Calculated properties

GGA-PBE run on Ta3SiGe4 (space group P-43m) finished: average volume per atom = 24.6 A^3/atom
optB88-vdW run on (0001) ilmenite LiNbO3 surface, d_slab = 14.2 Å finished: CBM depth below vacuum = 2.99 eV; vs measured: LiNbO3 (R3c): electron affinity = 1.5 eV
HSE06@PBE run on (11-20) SnGeSeTe surface (space group R3m), d_slab = 4.2 Å finished: ionization potential (IP) = 4.91 eV
GGA-PBEsol run on Co4GeSi3 (space group R3), Pt at the Co position (PtCo) (next to 6 Co, 1 Ge and 6 Si), 12.5% Pt doping finished: computed energy of the lowest unoccupied state relative to the highest occupied state = 0.000 eV